According to r2SCAN, Ni2Rh3 (space group No. 12) has an average nickel spin moment with its induced spin polarisation included of 0.89 μB.

At the r²SCAN+U level, Sr3MnTi2O9 (space group No. 164) shows an average manganese spin moment with its induced spin polarisation included of 3 μB.

At the r²SCAN+U level, AgTi(SO4)2 (space group No. 12) shows an average titanium spin moment with its induced spin polarisation included of 1 μB.

According to r²SCAN+U, Rb2TlFeF6 (space group No. 14) has an average iron spin moment with its induced spin polarisation included of 5 μB.

According to r²SCAN+U, aragonite-type EuCO3 has an average europium spin moment with its induced spin polarisation included of 6.99 μB.

According to r2SCAN, BaPdIrO6 (space group No. 149) has an average iridium spin moment with its induced spin polarisation included of 3 μB.

At the r2SCAN level, La2MnAlO6 (space group No. 123) shows an average manganese spin moment with its induced spin polarisation included of 3.98 μB.

According to r²SCAN+rVV10, Ag2RuBr4F2 (space group No. 12) has an average ruthenium spin moment with its induced spin polarisation included of 2 μB.

According to r²SCAN+U, KVP2O7 (space group No. 14) has an average vanadium spin moment with its induced spin polarisation included of 2 μB.

At the r2SCAN level, VCrMn2 (space group No. 225) (remark: may be wrong, to judge by measurements) shows an average vanadium spin moment with its induced spin polarisation included of 2.47 μB, an average chromium spin moment with its induced spin polarisation included of 3.26 μB and an average manganese spin moment with its induced spin polarisation included of 3.36 μB.

At the r2SCAN level, CaFeNiGe2 (space group No. 119) shows an average iron spin moment with its induced spin polarisation included of 2.7 μB.

According to r2SCAN, Y3ZrZn2 (space group No. 123) (remark: With all its spins parallel, the crystal lies 33 meV per spin above this order in r2SCAN, which is far less than in the model. So its spins don't follow the model, and none of these values can be relied on) has an average zirconium spin moment with its induced spin polarisation included of 1.69 μB.